Computed values

## Co4 Ni1 [C2/m]
PBEsol results
net magnetic moment: 1.41 μB per atom

## In2 La1 Pd1, (001)-cut slab, t ≈ 11 Å, outermost In atoms replaced with Cd
HSE06 results
computed band gap: 0.00 eV

## Pt3AuSb8 [R-3], Si substituting for Sb (next to 1 Au, 2 Pt and 1 Sb), 1 in 16
WC results
density of states within about 0.4 eV of the Fermi level: 0.268 states/eV per atom

## Sn2SiGeO6 [C2/m]
MACE-MPA-0+D3(BJ) (machine-learned potential) results
remark: doubtful: the cell and its end members may not have kept one structure
energy of mixing from SnGeO3 and SnSiO3 in the Cmcm structure: 8.332 meV/atom

## Ga1 Ge1 In1 Te3 [P3m1], (112̄0) surface, d_slab = 4.2 Å
r2SCAN results
electron affinity: 4.35 eV

## C3 Ti3 V1 [Cmcm], Ta substitutional on Ti (site 2 of 2), 1-in-12 replacement
vdW-DF-cx results
density of states within about 0.4 eV of the Fermi level: 0.446 states/eV per atom

## As1 C2 Hf4 Te1 [P6̄m2], (112̄0) surface, d_slab = 6.9 Å
HSE06 results
density of states within about 0.2 eV of the Fermi level: 0.347 states/eV per atom

## Po [R-3m], (11-20) surface, 11.9 Å film
HSE06 results
remark: doubtful
density of states within about 0.2 eV of the Fermi level: 0.463 states/eV per atom

## Au1 In2 Pd1 [P3̄m1], (101̄0) surface, d_slab = 10.9 Å
r2SCAN+SOC results
work function: 4.00 eV

## Bi1 In1 [P4/nmm]
HSE06 results
density of states within about 0.4 eV of the Fermi level: 0.279 states/eV per atom

## Co1 Ru1 Sc2 [P4/mmm]
PET-OMat-S (machine-learned potential) results
shear modulus (Hill average): 49.60 GPa
Young's modulus (Hill average): 131.2 GPa
elastic constant C11: 210.1 GPa
elastic constant C12: 79.88 GPa
elastic constant C13: 81.05 GPa
elastic constant C33: 206.1 GPa

## ScSbSe3 [R3m]
rVV10 results
mean electron effective mass: 0.43 electron masses